C on Hf's site near the interface of amorphous HfO2 on amorphous SiO2, 0.1 Å into the amorphous SiO2 from interface 2, at a site bonded to 7 O, Fermi level at the VBM of amorphous HfO2, against graphite and hcp Hf
functional: r²SCAN
remark: one site in one model; includes a wider rearrangement of the stack; not checked against measurements
formation energy (charge +1): 8.09 eV

AlH(CH2CHCH2) adsorbed on Al-terminated NiAl(100)
functional: RPBE//rev-vdW-DF2
remark: the same calculation in rev-vdW-DF2 missed its lab check; some starts fell apart, so it may be short-lived
formation energy (against Al(s), CH4(g) and H2(g)): 2.48 eV

substitutional N on an O site near the amorphous Al2O3/amorphous InGaZn4O7 interface, 2.2 Å into the amorphous InGaZn4O7 from interface 1, at a site bonded to 4 Zn, Fermi level at the VBM of amorphous InGaZn4O7, against N2 molecules and O2 molecules
functional: r²SCAN
remark: one site in one model; not checked against measurements
formation energy (charge +1): 4.46 eV
formation energy (charge 0): 4.53 eV
formation energy (charge -1): 5.55 eV

Zr(C2H5)I3 on Al-terminated D0₂₃-ZrAl3(110)
functional: RPBE//rev-vdW-DF2
remark: the same calculation in rev-vdW-DF2 missed its lab check
formation energy (against Zr(s), CH4(g), HI(g) and H2(g)): -3.26 eV

interstitial H near the interface of pseudomorphic In0.5Ga0.5P on GaAs(001), 0.4 Å into the GaAs from interface 1, bonded to 1 P at charge +1, bonded to 1 Ga at charge -1, Fermi level at the VBM of GaAs, against H2 molecules
functional: r²SCAN
remark: one site in one model; not checked against measurements
formation energy (charge +1): 0.80 eV
formation energy (charge 0): 1.73 eV

interstitial H near the interface of ZrO2/SiO2 on Si(001), 2.4 Å into the amorphous ZrO2 from interface 2, the first interface of SiO2 with ZrO2, bonded to 1 O at charge +1, bonded to 2 Zr at charge -1, Fermi level at the VBM of Si, against H2 molecules
functional: HSE
remark: one site in one model; the H stays a proton, with its electrons on the stack's own atoms; not checked against measurements
formation energy (charge 0): 0.61 eV

interstitial O atom close to the interface between SiO2 and 4H-SiC(11-20), depth 0.6 Å in amorphous SiO2 measured from interface 1, bonds to 2 Si in the +2 charge state and to 2 Si in the -2 state, Fermi energy at the VBM of 4H-SiC, referenced to molecular O2
functional: HSE
remark: one site in one model; its rebonding leaves an atom further out short of a bond; its depth differs with its charge; not checked against measurements
formation energy (charge -1): 1.36 eV

SiH3 adsorbed on Si-terminated PtSi(011) (axes b < a < c) precovered with 3.8 CH3 per nm², A = 1.58 nm²
functional: RPBE//rev-vdW-DF2
remark: the same calculation in rev-vdW-DF2 missed its lab check on clean surfaces
formation energy (against SiH4(g) and H2(g)): -0.45 eV
change in adsorption energy from the clean surface (positive if weaker): 0.14 eV

CCHCHCHCHC on the (100) surface of iridium
functional: r2SCAN+rVV10//rev-vdW-DF2
remark: the same calculation in rev-vdW-DF2 missed its lab check
formation energy (against CH4(g) and H2(g)): 5.74 eV

CHOH* on Ru(0001) at an acac precoverage of 2.5 nm⁻², 1.59 nm² cell, acac: acetylacetonate
functional: optB88-vdW//rev-vdW-DF2
remark: the same calculation in rev-vdW-DF2 missed its lab check on clean surfaces
formation energy (against CH4(g), H2O(g) and H2(g)): 1.07 eV

CH3CHOH adsorbed on Mo(110) in the presence of 1.7 preadsorbed ethylbenzene molecules per nm², 1.75 nm² cell, PhEt: ethylbenzene
functional: r2SCAN+rVV10//rev-vdW-DF2
remark: the same calculation in rev-vdW-DF2 missed its lab check on clean surfaces; the search may have missed a lower arrangement of the layer
formation energy (against CH4(g), H2O(g) and H2(g)): 1.29 eV

adsorbed CH2 on the silicon-terminated (10-12) surface of TaSi2 already bearing 7.9 CH3 per square nanometer, A = 1.53 nm²
functional: optB88-vdW//rev-vdW-DF2
remark: the same calculation in rev-vdW-DF2 missed its lab check on clean surfaces; the surface itself rearranges; an adsorbed state may be short-lived; the layer has a lower arrangement that the search missed
formation energy (against CH4(g) and H2(g)): 0.71 eV
change in adsorption energy from the clean surface (positive if weaker): 0.20 eV

interstitial O in amorphous In-Ga-Zn-O with an In:Ga:Zn atomic ratio of 1:4:1, site that relaxes to a peroxide ion in charge state 0, with one O bonded to Ga at 1.90 Å and Zn at 2.00 Å and the second O to two Ga at 2.00 and 2.18 Å, EF = E_CBM, μ referenced to ½O2
functional: HISS
remark: a learned potential made the glass; not checked against measurements, and a related check on crystals missed; one site in one model; a lower form exists
formation energy (charge -2): -3.07 eV

substitutional N on an O site near the amorphous HfO2/amorphous InGa3Zn2O8 interface, 0.6 Å into the amorphous InGa3Zn2O8 from interface 1, at a site bonded to 1 Ga + 1 Hf + 1 Zn, Fermi level at the VBM of amorphous InGa3Zn2O8, against N2 molecules and O2 molecules
functional: HSE
remark: one site in one model; includes a wider rearrangement of the stack; not converged with the cell's size; an unsure charge correction; not checked against measurements
formation energy (charge +5): -8.33 eV

SiN(C(CH3)(NCH3))(CH3) adsorbed on the mixed Co/Si-terminated CoSi2(110) surface
functional: optB88-vdW//rev-vdW-DF2
remark: the same calculation in rev-vdW-DF2 missed its lab check
formation energy (against CH4(g), NH3(g), SiH4(g) and H2(g)): 2.35 eV

CCHCH2CHCCHCHCO on the (111) surface of platinum
functional: optB88-vdW//rev-vdW-DF2
remark: the same calculation in rev-vdW-DF2 missed its lab check
formation energy (against CH4(g), H2O(g) and H2(g)): 7.90 eV